1. PdCu<sub>2</sub>H<sub>2</sub> (P-3m1, trigonal), pair: Cu Pd: a learned potential, in random cells that it relaxed and DFT didn't ordering energy by a learned potential, in cells that it relaxed and DFT didn't -26 meV per atom